Simulation summary

With PBE, we obtain for a CoCu2(100) slab [I4/mmm] (t_film = 3.7 Å) a magnetic moment per atom of 0.60 Bohr magnetons per atom.
Calculations on V(O)^{0} (site 1 of 4) in Ge3O8Zr [Pmmm] (36-atom supercell) with PBE0@PBE yield a calculated max. energy gap near E_F of 3.027 eV and a calculated gap between the highest occupied and lowest unoccupied levels of 3.027 eV.
With PBEsol, we obtain for the (001) surface of RuCoSi2 [P21] (4.6 Å film) a surface formation energy of 2.19 J m⁻².
Calculations on a neutral Ge vacancy (site 3 of 7) in Ge7Sn [P3m1] (32-atom cell, Ge-rich) with PBEsol (remark: doubtful) yield an E_form of 1.40 eV.